DFT results

[HSE06] V3Ru (Fm-3m), (110) surface, 4.2 Å film (remark: doubtful: it includes the strain energy of another functional's geometry): surface energy = 2.99 J/m²
[PBEsol] (010)-oriented SnPbSSe surface (#11), 6.3 Å film: surface energy = 0.47 J/m²
[PBEsol] tin sulfide Sn₅S₆ (#12), (010) surface, 16.9 Å film: surface energy = 0.52 J/m²
[r2SCAN] IrNi₆Cu intermetallic (#69): near-Fermi-level density of states (DOS, window half-width ≈ 0.4 eV) = 1.087 states/eV per atom, spin polarization near the Fermi level = -58.72 %, maximum local spin moment = 0.763 μB